Crystal & Symmetry & Case & Theory & Remark & Result \\
\hline
Ti2ON2 & P1 & - & r2SCAN+rVV10 & - & volumetric mass density 4.46 g/cm³; E$_{compound}$ − E$_{competing}$ phases 62 meV/atom; atomisation energy per atom 6.65 eV per atom \\
Li2SrAg2Sb2 & R-3m & - & DFT-r2SCAN & - & shear modulus of elasticity 26 GPa; elastic modulus (E) 64 GPa \\
Cu3VTe2Se2 & Cmm2 & - & Boltzmann equation in r2SCAN+rVV10 & - & off-diagonal share of the lattice thermal conductivity at room temperature from r2SCAN Boltzmann transport 0.70 %; κ$_L$ anisotropy (max/min) at room temperature from the r²SCAN phonon BTE 1.12; lattice contribution to the thermal conductivity along the least conducting axis at room temperature, calculated by solving the BTE with the r²SCAN functional 6.43 W/m·K; mode-averaged phonon linewidth normalized by frequency at room temperature in r2SCAN with van der Waals corrections 1.0 %; average lattice thermal conductivity at room temperature (r2SCAN+rVV10) 6.75 W/m·K \\
rock-salt scandium nitride & - & - & DFT-r2SCAN & - & shear modulus of elasticity 169 GPa; elastic modulus (E) 401 GPa \\
MgNiAs$_2$O$_7$ & P2$_1$/c & (110) facet & r2SCAN+U & - & γ$_{surf}$ 0.77 J m-2 \\
Nb$_2$SiC & P6$_3$/mmc & - & r2SCAN with the coupling to phonons & - & r2SCAN Sommerfeld coefficient 3.81 mJ/(mol K²) \\
AlZr4N3 & P63/mmc & - & DFT-r2SCAN & - & magnetic moment per atom 0.00 Bohr magnetons per atom \\
MoTeSe & P$\bar{3}$m1 & - & r2SCAN+rVV10 & - & B$_0$ 42 GPa \\
cobalt thiogallate (CoGa$_2$S$_4$) & I$\bar{4}$ & - & r2SCAN+rVV10 & - & cutoff MFP giving half of the total lattice thermal conductivity at room temperature by the BTE with the r2SCAN meta-GGA 134.7 nm; τ$_{4ph}$⁻¹/τ$_{tot}$⁻¹ for heat-carrying modes (r2SCAN-BTE, T = 300 K) 6.1 % \\
chalcopyrite CuBSe$_2$ & - & gap: HSE06, wavelength: 589, thickness: 500 & an independent-particle absorption spectrum (r2SCAN+rVV10, shifted to HSE06's gap) & - & calculated absorption onset offset E$_{onset}$ − E$_g$ 0.71 eV; refractive index at 589 nm 3.07; birefringence value (Δn) at λ = 589 nm 0.020 \\
intermetallic ErZn$_2$ & Imma & - & DFT-r2SCAN & 4f moments left out & magnetic moment per atom 0.00 Bohr magnetons per atom \\
CuNi2O4 & Fd-3m & - & Meep, on r2SCAN & - & wire-grid polarizer extinction ratio at 248 nm 14.5 dB; wire-grid transmittance T at λ = 248 nm 47 % \\
magnesium tantalum nitride (MgTaN$_2$) & R$\bar{3}$m & - & r2SCAN+DMFT at 600 K with no U on the anions, paramagnetic & - & lowest plasmon energy (DMFT, best-conducting or mean polarization) 2.26 eV \\
hexagonal YGaO$_3$ & P6$_3$cm & - & r2SCAN with independent particles and HSE06's gap, at long wavelengths & - & long-wavelength birefringence in the independent-particle approximation 0.008; long-wavelength refractive index (IPA) 1.91 \\
scandium iron silicide (ScFe$_4$Si$_2$) & Pnnm & - & DFT-r2SCAN & - & magnetic moment per atom 0.00 Bohr magnetons per atom \\
Sr2AuSb & Fm-3m & (321) surface & r2SCAN+rVV10 & - & γ$_{surf}$ 0.74 J m-2 \\
nickel palladium silicide (Ni$_2$PdSi) & P4/mmm & - & DFT-r2SCAN & - & magnetic moment per atom 0.00 Bohr magnetons per atom \\
barium triselenide (BaSe$_3$) & P$\bar{4}$2$_1$m & (001) facet & r2SCAN+rVV10 & - & γ$_{surf}$ 0.54 J m-2 \\
inverse spinel nickel ferrite & Imma & - & Boltzmann equation in r2SCAN+U & - & relative contribution of phonon coherences to the lattice thermal conductivity at room temperature (BTE, r2SCAN+U) 2.00 %; mean fractional linewidth ⟨Γ/ω⟩ at room temperature from the r2SCAN+U phonon Boltzmann equation 1.20 % \\
Ga4GeSb2Te & I-42m & (101) surface & DFT-r2SCAN & - & γ$_{surf}$ 0.64 J m-2 \\
calcium tantalum nitride (CaTaN$_2$) & R$\bar{3}$m & - & DFT-r2SCAN & - & highest Γ-point phonon frequency without LO–TO splitting 631 1/cm; frequency of the lowest-lying optical mode 162 1/cm; phonon ω$_{rms}$ 367 1/cm \\
silver magnesium aluminum selenide (AgMg$_2$AlSe$_4$) & I$\bar{4}$2m & - & Boltzmann equation in r2SCAN+rVV10 & - & off-diagonal share of the lattice thermal conductivity at room temperature from r2SCAN Boltzmann transport 4.00 %; κ$_L$ anisotropy (max/min) at room temperature from the r²SCAN phonon BTE 1.04; lattice contribution to the thermal conductivity along the least conducting axis at room temperature, calculated by solving the BTE with the r²SCAN functional 2.49 W/m·K; mean phonon Γ/ω at room temperature (r2SCAN BTE) 2.00 %; lattice thermal conductivity (κ$_{xx}$ + κ$_{yy}$ + κ$_{zz}$)/3 at room temperature (r2SCAN, BTE) 2.56 W/m·K \\
Sr-åkermanite (Sr2MgSi2O7) & P-421m & - & Boltzmann equation in r2SCAN+rVV10 & - & off-diagonal share of the lattice thermal conductivity at room temperature from r2SCAN Boltzmann transport 15.00 %; κ$_L$ anisotropy (max/min) at room temperature from the r²SCAN phonon BTE 1.37; lattice contribution to the thermal conductivity along the least conducting axis at room temperature, calculated by solving the BTE with the r²SCAN functional 2.55 W/m·K; mean phonon Γ/ω at room temperature (r2SCAN BTE) 2.70 %; lattice thermal conductivity (κ$_{xx}$ + κ$_{yy}$ + κ$_{zz}$)/3 at room temperature (r2SCAN, BTE) 3.18 W/m·K \\
L12 Cu3Al & Pm-3m & - & phonons alone in r2SCAN, at 300 K & - & electron MFP at room temperature 18.6 nm; ρ$_{ph}$(300 K) from r2SCAN with any SOC correction 3.99 uOhm cm \\
intermetallic Ba$_2$Rh$_3$ & P$\bar{3}$m1 & - & DFT-PBEsol & - & formation energy per atom -0.10 eV per atom \\
cesium erbium telluride (CsErTe$_2$) & P6$_3$/mmc & - & HSEsol & - & static dielectric constant ε$_0$ 11.4 \\
intermetallic MoBe & Cmcm & (010) facet & DFT-r2SCAN & - & work function φ 4.99 eV \\
samarium manganese aluminum oxide (SmMnAlO$_5$) & Pbam & - & r2SCAN+U & - & atomic volume 10.9 Å³/atom \\
YAlO3 & Pnma & - & G0W0@r2SCAN (with r2SCAN's spin-orbit coupling added) & - & calculated direct QP gap (G₀W₀+SOC) 8.35 eV; calculated difference between the direct and fundamental band gaps (G0W0+SOC) 0.00 eV \\
BaGa$_2$B$_2$O$_7$ & Cmcm & - & DFT-r2SCAN & - & volumetric mass density 4.59 g/cm³; E$_{compound}$ − E$_{competing}$ phases -7 meV/atom; atomisation energy per atom 5.90 eV per atom \\
AgCuCdSiTe$_4$ & I$\bar{4}$ & - & r2SCAN+rVV10 & - & phononic thermal conductivity κ$_{ph}$ parallel to the crystallographic a axis at room temperature from the BTE at the r2SCAN level 2.09 W/m·K; b-axis lattice thermal conductivity at room temperature from the Boltzmann transport equation with r2SCAN 2.09 W/m·K; lattice contribution to the c-axis thermal conductivity at room temperature from Boltzmann transport theory at the r2SCAN level 1.77 W/m·K; cutoff MFP giving half of the total lattice thermal conductivity at room temperature by the BTE with the r2SCAN meta-GGA 88.2 nm; κ$_L$ (avg., isotopically pure, 300 K, r2SCAN-BTE) 2.01 W/m·K; τ$_{4ph}$⁻¹/τ$_{tot}$⁻¹ for heat-carrying modes (r2SCAN-BTE, T = 300 K) 20.5 % \\
inverse trirutile Cr$_2$WO$_6$ & - & temperature: 300, mass of: W, mass: 52.0 & Boltzmann equation in r2SCAN+U, with W's mass set to 52 & without scattering by spins & r2SCAN+U phonon thermal conductivity in the b direction at room temperature from the Boltzmann transport equation with one element's atomic mass changed 33.50 W/m·K; c-axis lattice thermal conductivity at room temperature from the Boltzmann transport equation in r2SCAN+U with the atomic mass of one element modified 39.31 W/m·K \\